Calculated properties

molybdenum phosphide–β-Ga$_{2}$O$_{3}$(010) interface
functional: DFT-r2SCAN
interfacial energy σ: 1.63 J/m²

dinickel boride–O-terminated diamond(111) interface
functional: DFT-r2SCAN
interfacial energy σ: -3.65 J/m²